First-principles data

Compound	Space group	Case	Functional	Remark	Result	measured
Hg₃Se₂Te	P31m, no. 157	-	r2SCAN	-	lattice constant a 7.737 Å; lattice constant c 7.322 Å; density 7.763 g/cm³; mean distance to the nearest neighbour 2.709 Å; mean distance from Hg to its 4 nearest neighbours 2.740 Å	-
ZrTiB4	P6/mmm	-	PBEsol	-	density of states within about 0.4 eV of the Fermi level 0.126 states/eV per atom	-
Zr2S3Se	C2/m	sheet, 2 layers	LDA	-	electron affinity 5.64 eV	-
Al₄Fe₅Si	P4/mmm, no. 123	neutral Si vacancy, 40 atoms per supercell	PBEsol	-	mean outward shift of the defect site's first shell of neighbours -0.043 Å; largest shift of a host atom 0.053 Å	-
(101) AuPtCa₄ surface	P4/mmm, no. 123	d_slab = 12.1 Å	HSE06	-	work function 2.79 eV	-
AlIn₅P₃As₃	P1, no. 1	P-site N (site 3 of 3), site fraction 1/6	B3PW91	-	calculated widest gap near the Fermi level 0.800 eV; calculated gap between filled and empty levels 0.800 eV	-
BaSnO3	C2/c	(010) surface, 10.4 Å film	PBEsol	-	ionization energy 4.27 eV	BaSnO3 (Pm-3m): ionisation energy = 7.01 eV
PdRhLa₄	P4/mcc, no. 124	-	SevenNet-l3i5 (machine-learned potential)	-	formation energy -0.55 eV/atom	-
RhTaP	P31m, no. 157	neutral P vacancy (3-fold site), 27 atoms per supercell	r2SCAN	-	mean outward shift of the defect site's first shell of neighbours 0.106 Å; largest shift of a host atom 0.263 Å	-
Mo₂WSSe₅	Cm, no. 8	two-dimensional crystal, 2 ML	HSE06+D3	doubtful	electron affinity 3.97 eV	-
Ba5LaO6	C2/m	neutral Ba vacancy (site 1 of 3), 36-atom cell, from the pure elements	PBEsol	-	formation energy 1.21 eV	-
ZrAl₄SiO₁₀	Amm2, no. 38	-	MN15-L	-	hole mass (harmonic mean over directions) 1.260 m_e	-